{"compound": "HfTiMnPd", "space_group": "No. 99", "method": "MS-PBEl", "ΔHf [eV atom⁻¹]": -0.50}
{"compound": "KYO2", "space_group": "P63/mmc", "method": "LAK", "remark": "doubtful: it includes the strain energy of another functional's geometry", "ΔHf [eV atom⁻¹]": -3.08}
{"compound": "Hf4CN2", "space_group": "No. 139", "method": "HSE06", "ΔHf [eV atom⁻¹]": -1.34}
{"compound": "ZrV2TaN4", "space_group": "No. 10", "method": "HSE06", "remark": "doubtful: it includes the strain energy of another functional's geometry", "ΔHf [eV atom⁻¹]": -1.38}